First-principles data

With transition-state theory on rev-vdW-DF2//r²SCAN+rVV10, we obtain for the reaction O-H* + Hf(MeCp)2Me2 → O-Hf(MeCp)Me2* + MeCpH (Hf(MeCp)2Me2 = dimethylbis(methylcyclopentadienyl)hafnium) on Mo native oxide, modeled as a-MoO3 with 4.1 OH/nm² (1.46 nm² periodic slab, gas held at 10 Pa) (remark: this method missed its lab check on sticking probabilities; an upper limit; from a constrained structure, not a true saddle; one patch of a glass that a learned potential made; with estimated vibrations) a log10 of the net rate per site in s⁻¹ at 150 °C, ignoring competing reactions of -3.1, a log10 of the net rate per site in s⁻¹ at 250 °C, ignoring competing reactions of -2.8, a log10 of the net rate per site in s⁻¹ at 350 °C, ignoring competing reactions of -2.6 and a log10 of the net rate per site in s⁻¹ at 450 °C, ignoring competing reactions of -2.5.

With transition-state theory on r²SCAN+rVV10, we obtain for the reaction RuO4 → RuO3* + O* on O-precovered W(110) (θ = 0.5 ML, threefold hollows, 2×1 structure) (1.13 nm² periodic slab, gas held at 10 Pa) (remark: this method missed its lab check on sticking probabilities; a bond of the adsorbed molecule is much longer than in the gas; a higher saddle may lie on the way; a lower path may exist; includes a rearrangement of the surface; other bonds change too; the product can fall back, so it assumes a further step that takes 1 s) a log10 of the net rate per site in s⁻¹ at 150 °C, ignoring competing reactions of 0.8, a log10 of the net rate per site in s⁻¹ at 250 °C, ignoring competing reactions of 0.7, a log10 of the net rate per site in s⁻¹ at 350 °C, ignoring competing reactions of 0.6 and a log10 of the net rate per site in s⁻¹ at 450 °C, ignoring competing reactions of 0.6.

With transition-state theory on HSE06-D3(BJ)//r²SCAN+rVV10, we obtain for the reaction HfCl4 → HfCl3* + Cl* at a full inhibitor layer of (dimethylamino)trimethylsilane (bound by SiMe3(NMe2) → SiC3H9* + C2H6N*; 0.7 per nm²) on amorphous SiO2 after drying, with exposed, strained Si and a free OH coverage of 1.4 per nm² (1.45 nm² periodic slab, gas held at 10 Pa) (remark: not checked against measurements; one patch of a glass that a learned potential made; the product can fall back, so it assumes a further step that takes 1 s; the slab has a lower form; with estimated vibrations) a log10 of the net rate per site in s⁻¹ at 150 °C, ignoring competing reactions of 1.1, a log10 of the net rate per site in s⁻¹ at 250 °C, ignoring competing reactions of 0.5 and a log10 of the net rate per site in s⁻¹ at 350 °C, ignoring competing reactions of -1.1.

Calculations on the reaction C2F3O2* → C2F3O* + O* at a full inhibitor layer of CF3COOH (bound by CF3COOH → C2O2F3* + ½ H2; 6.1 per nm²) on pristine Cu(111) (1.48 nm² periodic slab model) with transition-state theory on optB88-vdW//r²SCAN+rVV10 (remark: r2SCAN+rVV10 missed its lab check on layers' densities and losses; faster ways of decomposing weren't searched; other bonds change too; the product can fall back, so it assumes a further step that takes 1 s; the products may lie far above their lowest places; with estimated vibrations) yield a log10 of the net rate per site in s⁻¹ at 150 °C, ignoring competing reactions of -22.4, a log10 of the net rate per site in s⁻¹ at 250 °C, ignoring competing reactions of -18.2, a log10 of the net rate per site in s⁻¹ at 350 °C, ignoring competing reactions of -15.3 and a log10 of the net rate per site in s⁻¹ at 450 °C, ignoring competing reactions of -13.2.

Calculations on the reaction O-H* + HfCl4 → O-HfCl3* + HCl at a full inhibitor layer of butyltrihydroxysilane (bound by Si(nBu)(OH)3 + OH* → SiC4H11O3* + H2O; 4.2 per nm²) on amorphous HfO2 with 6.7 OH per nm² (1.19 nm² cell, gas at 10 Pa) with transition-state theory on HSE06-D3(BJ)//r²SCAN+rVV10 (remark: not checked against measurements; an unconfirmed saddle; one patch of a glass that a learned potential made; other bonds change too; the reference layer relaxed to a lower form; with estimated vibrations) yield a log10 of the net rate per site in s⁻¹ at 150 °C, ignoring competing reactions of -5.7, a log10 of the net rate per site in s⁻¹ at 250 °C, ignoring competing reactions of -4.8 and a log10 of the net rate per site in s⁻¹ at 350 °C, ignoring competing reactions of -4.2.

Calculations on the reaction O-H* + AlMe2(OiPr) → O-AlMe2* + iPrOH (AlMe2(OiPr) = isopropoxodimethylaluminium) at a full inhibitor layer of aniline (bound by aniline + OH* → C6H6N* + H2O; 4.5 per nm²), less one molecule per cell, on a-Al2O3 (7.2 OH/nm²) (1.11 nm² periodic slab, gas held at 10 Pa) with transition-state theory on HSE06-D3(BJ)//r²SCAN+rVV10 (remark: not checked against measurements; from a constrained structure, not a true saddle; one patch of a glass that a learned potential made; the slab has a lower form; the top may be a constrained point on the way into the layer; with estimated vibrations) yield a log10 of the net rate per site in s⁻¹ at 150 °C, ignoring competing reactions of -8.7, a log10 of the net rate per site in s⁻¹ at 250 °C, ignoring competing reactions of -8.1 and a log10 of the net rate per site in s⁻¹ at 350 °C, ignoring competing reactions of -7.8.

With transition-state theory on optB88-vdW//r²SCAN+rVV10, we obtain for the reaction [C2H5O]* + MoCl5 → Cl* + [C2H5O]MoCl4* at a full inhibitor layer of ethanol (bound by EtOH → C2H5O* + ½ H2; 5.4 per nm²) on bare Co(0001) (1.47 nm² cell, gas at 10 Pa) (remark: not checked against measurements; from a constrained structure, not a true saddle; its electronic state is in doubt; the adsorbed precursor is ionized, so this holds only at about one per cell; the product can fall back, so it assumes a further step that takes 1 s; the rate leaves out the wait in a deeper state, so may be far too fast; the separated products may be too high; the top may be a constrained point on the way into the layer; with estimated vibrations) a log10 of the net rate per site in s⁻¹ at 250 °C, ignoring competing reactions of -6.3, a log10 of the net rate per site in s⁻¹ at 400 °C, ignoring competing reactions of -6.0 and a log10 of the net rate per site in s⁻¹ at 550 °C, ignoring competing reactions of -7.4.

Calculations on the reaction O-H* + MoO2(acac)2 → O-MoO2(acac)* + Hacac (MoO2(acac)2 = bis(acetylacetonato)dioxomolybdenum) on TiN(111) ending in a complete oxygen layer at the would-be nitrogen sites, with every third O atom bonded to H (1.62 nm² periodic slab, gas held at 10 Pa) with transition-state theory on r²SCAN+rVV10 (remark: this method missed its lab check on sticking probabilities; a structure isn't fully relaxed; includes a rearrangement of the surface; other bonds change too; the path was followed in a higher electronic state) yield a log10 of the net rate per site in s⁻¹ at 150 °C, ignoring competing reactions of -6.7, a log10 of the net rate per site in s⁻¹ at 250 °C, ignoring competing reactions of -3.2, a log10 of the net rate per site in s⁻¹ at 350 °C, ignoring competing reactions of -3.1 and a log10 of the net rate per site in s⁻¹ at 450 °C, ignoring competing reactions of -3.1.

With transition-state theory on optB88-vdW//r²SCAN+rVV10, we obtain for the reaction O-H* + Ru(dmbd)(CO)3 → O-Ru(CO)3(dmbd·H)* (Ru(dmbd)(CO)3 = tricarbonyl(2,3-dimethylbutadiene)ruthenium) on hydroxylated (0001) surface of wurtzite ZnO with 5.6 bridging OH groups per nm² (1.08 nm² periodic slab, gas held at 10 Pa) (remark: r2SCAN+rVV10 missed its lab check on sticking probabilities; a lower path may exist; a lower, reacted state exists; the polar slab has an unscreened field; the product can fall back, so it assumes a further step that takes 1 s; with estimated vibrations) a log10 of the net rate per site in s⁻¹ at 150 °C, ignoring competing reactions of -11.3, a log10 of the net rate per site in s⁻¹ at 250 °C, ignoring competing reactions of -9.6, a log10 of the net rate per site in s⁻¹ at 350 °C, ignoring competing reactions of -9.2 and a log10 of the net rate per site in s⁻¹ at 450 °C, ignoring competing reactions of -10.2.

With transition-state theory on rev-vdW-DF2//r²SCAN+rVV10, we obtain for the reaction Ru(tmm)(CO)3 → Ru(tmm)(CO)2* + CO* (Ru(tmm)(CO)3 = tricarbonyl(trimethylenemethane)ruthenium) at a full inhibitor layer of FC6H4NH2 (bound by FC6H4NH2 → C6H5NF* + ½ H2; 2.5 per nm²) on pristine Ru(0001) (1.57 nm² periodic slab, gas held at 10 Pa) (remark: not checked against measurements; from a constrained structure, not a true saddle; the inhibitors move aside, over an unknown barrier; the top may be a constrained point on the way into the layer; with estimated vibrations) a log10 of the net rate per site in s⁻¹ at 150 °C, ignoring competing reactions of -17.5, a log10 of the net rate per site in s⁻¹ at 250 °C, ignoring competing reactions of -14.4 and a log10 of the net rate per site in s⁻¹ at 350 °C, ignoring competing reactions of -12.4.

Calculations on the reaction [C4H9S]* + MoO2Cl2 → Cl* + [C4H9S]MoO2Cl at a full inhibitor layer of butanethiol (bound by BuSH → C4H9S* + ½ H2; 6.5 per nm²), less one molecule per cell, on pristine NiAl(110) (0.92 nm² periodic slab, gas held at 10 Pa) with transition-state theory on rev-vdW-DF2//r²SCAN+rVV10 (remark: not checked against measurements; from a constrained structure, not a true saddle; the adsorbed precursor is ionized, so this holds only at about one per cell; the products lie above the transition state; the reference layer relaxed to a lower form; the top may be a constrained point on the way into the layer; with estimated vibrations) yield a log10 of the net rate per site in s⁻¹ at 250 °C, ignoring competing reactions of 2.3, a log10 of the net rate per site in s⁻¹ at 400 °C, ignoring competing reactions of 1.6 and a log10 of the net rate per site in s⁻¹ at 550 °C, ignoring competing reactions of 1.1.